MgGaSi (Pnma, orthorhombic)
functional: r²SCAN
mean Bader basin volume V_Bader of Mg: 6.7 Å^3
mean Bader basin volume V_Bader of Ga: 19.8 Å^3
mean Bader basin volume V_Bader of Si: 27.2 Å^3

Sc₄Pd₁₅In (P4/mmm, tetragonal)
functional: r²SCAN
mean Bader basin volume V_Bader of Sc: 9.9 Å^3
mean Bader basin volume V_Bader of Pd: 17.4 Å^3
mean Bader basin volume V_Bader of In: 14.7 Å^3